full matrix elements in PBEsol, on HSE06's bands predicts that MgSe₄Zn₃ [I4̄2m, tetragonal] has a μn computed using full matrix elements of 600 cm² V⁻¹ s⁻¹. DD-r²SCANH with spin-orbit coupling gives La₂MgO₆Zr [P2₁/c, monoclinic] a theoretical energy gap of 6.88 eV. r²SCAN's bands fitted to HSE06's (with spin-orbit coupling) predicts that AlInSb₂ [P4̄m2, tetragonal] has an energy gap Eg of the band structure used, at the HSE06+SOC level of 1.02 eV. r²SCAN+rVV10 gives GaO₆Y₃ [Cmc2₁, orthorhombic] a total (electronic + ionic) dielectric constant of 13.0.